Relaxed structures from a DFT study of the reaction AsH3(g) → AsH2* + H* (dissociative adsorption; AsH2 goes to the In atom and H to the As atom) at two bonded surface atoms (bare In and bare As) on clean GaAs(110)

They can include metastable forms and reference structures, such as a clean host or a free molecule. Learned potentials proposed many of the starting structures, and made any amorphous part.

A slab (As31Ga29H15In), relaxed in r2SCAN+rVV10 with the first 24 atoms held:
76
Lattice="11.9806 0 0 0 11.2954 0 0 0 25" pbc="T T F"
H 0 0.529 6.033
H 3.994 0.529 6.033
H 7.987 0.529 6.033
H 1.997 3.73 6
H 5.99 3.73 6
H 9.984 3.73 6
H 0 6.176 6.033
H 3.994 6.176 6.033
H 7.987 6.176 6.033
H 1.997 9.378 6
H 5.99 9.378 6
H 9.984 9.378 6
As 0 1.412 7.282
As 3.994 1.412 7.282
As 7.987 1.412 7.282
Ga 1.997 2.824 7.282
Ga 5.99 2.824 7.282
Ga 9.984 2.824 7.282
As 0 7.06 7.282
As 3.994 7.06 7.282
As 7.987 7.06 7.282
Ga 1.997 8.472 7.282
Ga 5.99 8.472 7.282
Ga 9.984 8.472 7.282
Ga 3.993 5.573 9.243
Ga 7.988 5.576 9.244
Ga 11.979 5.567 9.238
Ga 3.998 11.221 9.248
Ga 7.984 11.223 9.249
Ga 11.979 11.221 9.238
As 1.997 4.157 9.292
As 5.991 4.161 9.287
As 9.982 4.158 9.295
As 1.994 9.812 9.289
As 5.992 9.805 9.296
As 9.984 9.811 9.29
Ga 1.985 8.382 11.248
Ga 9.994 8.379 11.248
As 3.997 1.316 11.281
As 7.986 1.313 11.286
As 11.977 1.31 11.266
Ga 1.995 2.728 11.257
Ga 5.993 2.747 11.258
Ga 9.983 2.734 11.264
As -0.001 6.946 11.268
As 3.986 6.976 11.258
As 7.992 6.976 11.262
Ga 5.989 8.393 11.272
As 5.993 4.244 13.202
As 9.993 9.798 13.248
As 2.007 4.156 13.253
As 9.972 4.168 13.259
Ga 0.002 5.571 13.336
Ga 3.979 5.621 13.321
Ga 7.998 5.633 13.338
As 1.991 9.797 13.25
As 5.99 9.811 13.264
Ga 0.003 11.227 13.327
Ga 3.986 11.219 13.339
Ga 8 11.218 13.345
Ga 1.962 2.329 14.82
Ga 10.022 2.334 14.818
Ga 1.987 7.971 14.829
Ga 9.982 7.98 14.834
In 5.994 2.347 14.941
Ga 5.974 8.122 15.004
As 3.854 1.043 15.547
As 0.001 1.129 15.492
As 3.98 6.78 15.479
As 7.983 6.805 15.493
As 11.974 6.782 15.492
As 8.139 1.047 15.551
As 5.783 9.433 17.266
H 4.416 9.829 17.741
H 6.549 10.649 17.707
H 6.151 8.521 18.406

A slab (As31Ga29H15In), relaxed in r2SCAN+rVV10 with the first 24 atoms held:
76
Lattice="11.9806 0 0 0 11.2954 0 0 0 25" pbc="T T F"
H 0 0.529 6.033
H 3.994 0.529 6.033
H 7.987 0.529 6.033
H 1.997 3.73 6
H 5.99 3.73 6
H 9.984 3.73 6
H 0 6.176 6.033
H 3.994 6.176 6.033
H 7.987 6.176 6.033
H 1.997 9.378 6
H 5.99 9.378 6
H 9.984 9.378 6
As 0 1.412 7.282
As 3.994 1.412 7.282
As 7.987 1.412 7.282
Ga 1.997 2.824 7.282
Ga 5.99 2.824 7.282
Ga 9.984 2.824 7.282
As 0 7.06 7.282
As 3.994 7.06 7.282
As 7.987 7.06 7.282
Ga 1.997 8.472 7.282
Ga 5.99 8.472 7.282
Ga 9.984 8.472 7.282
Ga -0.001 5.564 9.236
Ga 3.997 5.572 9.241
Ga 7.984 5.572 9.241
Ga 0 11.225 9.241
As 1.999 4.159 9.293
As 5.99 4.157 9.29
As 9.981 4.158 9.293
As 1.994 9.813 9.288
As 5.991 9.812 9.293
As 9.986 9.813 9.288
Ga 3.994 11.225 9.25
Ga 7.987 11.226 9.252
Ga 1.984 8.374 11.24
Ga 9.995 8.378 11.243
As 0.001 1.318 11.267
As 3.995 1.316 11.284
As 7.987 1.316 11.287
Ga 1.999 2.738 11.263
Ga 5.991 2.743 11.264
Ga 9.983 2.738 11.265
As 11.979 6.942 11.264
As 3.99 6.975 11.258
As 7.991 6.974 11.258
Ga 5.991 8.396 11.265
As 5.99 4.214 13.216
As 1.986 9.8 13.229
As 9.993 9.807 13.231
As 2.006 4.163 13.267
As 9.975 4.164 13.267
Ga 0.001 5.576 13.338
Ga 3.993 5.61 13.321
Ga 7.989 5.612 13.321
As 5.992 9.837 13.261
Ga 0.001 11.232 13.324
Ga 3.968 11.23 13.348
Ga 8.009 11.238 13.358
Ga 1.972 2.32 14.825
Ga 10.005 2.325 14.83
Ga 1.987 7.992 14.816
Ga 5.997 8.002 14.82
Ga 10 7.995 14.813
In 5.98 2.377 15.048
As 11.979 1.132 15.484
As 0.002 6.792 15.492
As 3.994 6.816 15.481
As 7.999 6.817 15.481
As 3.842 1.015 15.555
As 8.13 1.031 15.567
H 6.216 4.361 16.485
H 4.392 3.659 17.498
As 5.688 4.325 17.92
H 6.346 2.976 18.181

A slab (As31Ga29H15In), relaxed in r2SCAN+rVV10 with the first 24 atoms held:
76
Lattice="11.9806 0 0 0 11.2954 0 0 0 25" pbc="T T F"
H 0 0.529 6.033
H 3.994 0.529 6.033
H 7.987 0.529 6.033
H 1.997 3.73 6
H 5.99 3.73 6
H 9.984 3.73 6
H 0 6.176 6.033
H 3.994 6.176 6.033
H 7.987 6.176 6.033
H 1.997 9.378 6
H 5.99 9.378 6
H 9.984 9.378 6
As 0 1.412 7.282
As 3.994 1.412 7.282
As 7.987 1.412 7.282
Ga 1.997 2.824 7.282
Ga 5.99 2.824 7.282
Ga 9.984 2.824 7.282
As 0 7.06 7.282
As 3.994 7.06 7.282
As 7.987 7.06 7.282
Ga 1.997 8.472 7.282
Ga 5.99 8.472 7.282
Ga 9.984 8.472 7.282
Ga 0.001 5.566 9.238
Ga 3.994 5.572 9.241
Ga 7.985 5.572 9.241
Ga -0.001 11.224 9.241
As 1.999 4.158 9.292
As 5.99 4.159 9.289
As 9.982 4.158 9.294
As 1.995 9.813 9.288
As 5.991 9.811 9.293
As 9.986 9.813 9.288
Ga 3.994 11.226 9.252
Ga 7.987 11.226 9.251
Ga 1.986 8.379 11.244
Ga 9.994 8.376 11.242
As -0.001 1.314 11.268
As 3.996 1.316 11.287
As 7.985 1.317 11.286
Ga 1.997 2.734 11.259
Ga 5.99 2.746 11.262
Ga 9.984 2.736 11.265
As 0 6.945 11.266
As 3.989 6.974 11.258
As 7.991 6.973 11.258
Ga 5.99 8.395 11.265
As 5.989 4.226 13.216
As 1.99 9.807 13.234
As 9.993 9.801 13.232
As 2.004 4.159 13.253
As 9.977 4.162 13.268
Ga 0.003 5.577 13.34
Ga 3.981 5.613 13.323
Ga 7.995 5.613 13.323
As 5.989 9.832 13.264
Ga -0.001 11.231 13.327
Ga 8.01 11.228 13.35
Ga 3.973 11.237 13.358
Ga 10.013 2.326 14.836
Ga 1.997 7.995 14.817
Ga 5.991 7.993 14.821
Ga 9.982 7.991 14.819
Ga 1.974 2.364 14.877
In 5.992 2.331 14.973
As 0.001 1.124 15.479
As 0.001 6.808 15.487
As 3.992 6.805 15.488
As 7.988 6.801 15.489
As 3.85 1.029 15.57
As 8.137 1.025 15.565
H 1.785 3.958 16.386
As 1.138 3.96 17.784
H 2.025 2.808 18.232
H 2.156 4.988 18.254
